DFT results

- LaSi2SrZn2, (11-20) surface slab, thickness t ≈ 8 Å (ordered-cell indices): PBEsol density of states N(E) averaged over approximately E_F ± 0.2 eV 0.552 states/eV per atom